DFT results

Compound & Space group & Method & Result \\
\hline
hexagonal Fr3OAt & P63/mmc & r2SCAN+rVV10 & electrons per atom (filled shells, O 2p) 5.4; band centre from the valence band top (filled shells, O 2p) -0.15 eV; electrons per atom (filled shells, At 6p) 5.7; band centre from the valence band top (filled shells, At 6p) -2.49 eV \\
monoclinic Ag5SbO4 & C2/m & r2SCAN & reflectance (450 nm) 24 %; reflectance (550 nm) 23 %; reflectance (633 nm) 23 %; reflectance (650 nm) 23 % \\
rhombohedral AcAg(SeO3)2 & R-3 & r2SCAN & nearest neighbours (Se–O) 1.70 Å; nearest neighbours (Ac–O) 2.54 Å; nearest neighbours (Ag–O) 2.55 Å \\
Ge7Si25 & P1 & r2SCAN & elastic constant (C11) 188 GPa; elastic constant (C12) 38.8 GPa; elastic constant (C13) 48.1 GPa; elastic constant (C22) 197 GPa; elastic constant (C23) 38.7 GPa; elastic constant (C33) 188 GPa \\